Calculated properties

formula & symmetry & theory & result \\
\hline
Ir$_2$ZnAl & I4/mmm & PBEsol & volume 13.3 Å³/atom \\
Au2CuSi & P4/mmm & PBEsol & elastic constant C13 138.4 GPa; elastic constant C33 221.0 GPa; elastic constant C44 30.23 GPa; Drude plasma energy (mean over directions) 7.218 eV; Drude plasma energy (in the basal plane) 7.285 eV; Drude plasma energy (along c) 7.080 eV \\